Q: What does SevenNet-l3i5 (machine-learned potential) give for hexagonal Na<sub>2</sub>OsS<sub>4</sub> in P-62m (remark: without LO-TO splitting)?
A: The top zone-centre optical mode is 360 cm⁻¹.

Task: estimate the DFT-PBE result for monoclinic MgZn<sub>3</sub>Cd<sub>2</sub>O<sub>6</sub> in Cm (-2% biaxial strain in the (100) plane).
Answer: longest Cd bond length in the first coordination shell 2.231 Å and ε<sub>⊥</sub> (normal to the (100) plane) 2.328 %